Simulation summary

VRe2B4 in Immm, No. 71 by PBE, from the Fermi surface => direction-averaged plasma frequency 5.76 eV